When the (010) surface of Pt3Cu2In (space group Cmmm) (6.0 Å film) is calculated with r2SCAN+SOC (remark: doubtful: it includes the strain energy of another functional's geometry), the surface formation energy is 1.49 J/m².